First-principles data

Formula; Symmetry; System; Functional; Remark; Result
Nb3TaN4 (100) surface; Imm2, #44; film 5.9 angstroms in thickness; PBE; -; density of states within about 0.2 eV of the Fermi energy 0.648 states/eV per atom
ZrLuSb (100) surface; I4/mmm, #139; film 8.5 angstroms in thickness; PBE; -; density of states within about 0.2 eV of the Fermi energy 1.163 states/eV per atom
Ni4VZr (100) surface; C2/m, #12; film 7.8 angstroms in thickness; LDA; -; density of states within about 0.2 eV of the Fermi energy 0.965 states/eV per atom
AlNbTiC (11-20) surface; P-6m2, #187; film 6.2 angstroms in thickness; r2SCAN; -; density of states within about 0.2 eV of the Fermi energy 0.614 states/eV per atom
W2CoB2; Immm; (100) surface, 4.7 Å film; PBE; -; density of states within about 0.2 eV of the Fermi energy 0.808 states/eV per atom
Al6NiRu (11-20) surface; P-6m2, #187; film 8.4 angstroms in thickness; r2SCAN; -; density of states within about 0.2 eV of the Fermi energy 0.294 states/eV per atom
titanium (Ti); P6/mmm, #191; (0001) surface, film 12.1 angstroms in thickness; PBEsol; -; density of states within about 0.2 eV of the Fermi energy 0.966 states/eV per atom
zinc metal (Zn); -; slab cut parallel to the (0001) plane, thickness: approx. 7 Å; RPBE; -; density of states within about 0.2 eV of the Fermi energy 0.217 states/eV per atom
delta-WN; P-6m2; (11-20) surface, 7.2 Å film; PBE; -; density of states within about 0.2 eV of the Fermi energy 0.636 states/eV per atom
aluminium antimonide (AlSb); Cmcm, #63; (110) surface, film 16.7 angstroms in thickness; PBEsol; -; density of states within about 0.2 eV of the Fermi energy 0.402 states/eV per atom
AuAg3; R-3m; (11-20) surface, 7.2 Å film; BLYP; doubtful; density of states within about 0.2 eV of the Fermi energy 0.280 states/eV per atom
phi-In2Ag (101) surface; I4/mcm, #140; film 10.8 angstroms in thickness; PW91; doubtful; density of states within about 0.2 eV of the Fermi energy 0.390 states/eV per atom
metallic silver (Ag); R-3m, #166; -; WC; -; "density of states within about 0.2 eV of the Fermi energy 0.285 states/eV per atom; Fermi-surface average of vF 12.85 10⁵ m/s"
NiRuSi2; P4/mmm, #123; -; PBE; -; "density of states within about 0.2 eV of the Fermi energy 0.341 states/eV per atom; Fermi-surface average of vF 4.767 10⁵ m/s"
Ru2Mg3 (001) surface; P4_132, #213; film 3.5 angstroms in thickness; PBE; -; density of states within about 0.2 eV of the Fermi energy 1.019 states/eV per atom
Rh3Hf; Pm-3m, #221; -; PBE; -; "density of states within about 0.2 eV of the Fermi energy 0.908 states/eV per atom; Fermi-surface average of vF 4.195 10⁵ m/s"